{"compound": "amorphous SiO2 slab bearing 4.1 OH per square nanometer of surface", "system": "band of the Si-N stretch of N bonded to two C and Si (mixed with the skeletal bend at Si bonded to two C, N and O; skeletal bend at N bonded to two C and Si; one mode per cell) at the reacting site after the step O-H* + SiMe3(NC4H8) → O-SiMe2(NC4H8)* + CH4, 1.5 nm² surface cell", "method": "r2SCAN+rVV10", "remark": "one small patch, and a learned potential made the glass; the product may have lower forms; less sure, as it couples to atoms that were held", "contrib. of named motion to band [%]": 30}
{"compound": "TiN(111) with one monolayer of O continuing the lattice at the next N sites, every third O carrying H", "system": "band of the antisymmetric Ti-O stretch of OH bonded to three Ti (mixed with the antisymmetric Ti-O stretch of O bonded to Mo and three Ti; 5 modes per cell) at the reacting site after the step O-H* + MoO2Cl2 → O-MoO2Cl* + HCl, 0.9 nm² surface cell", "method": "r2SCAN+rVV10", "remark": "an idealized termination; the product may have lower forms; less sure, as it couples to atoms that were held", "contrib. of named motion to band [%]": 76}
{"compound": "β-Si3N4(0001) with 6.0 OH/nm² and 6.0 NH/nm²", "system": "band of the bend of OH bonded to Si (3 modes per cell) at the reacting site before the step O-H* + HfCl4 → O-HfCl3* + HCl, 1.5 nm² surface cell", "method": "r2SCAN+rVV10", "contrib. of named motion to band [%]": 77}
{"compound": "AlN(10-10), with one NH2 on each top Al and one H on each top N", "system": "band of the bend of NH bonded to three Al (the 4th highest in wavenumber of 4 such; 2 modes per cell) at the reacting site before the step N-H* + N-Hf(NH2)3* → (N)2Hf(NH2)2* + NH3 (earlier: HfCl4 binds at N-H and loses Cl as HCl, then NH3 replaces the grafted group's Cl with NH2, releasing HCl (three times)), 0.9 nm² cell", "method": "r2SCAN+rVV10", "contrib. of named motion to band [%]": 72}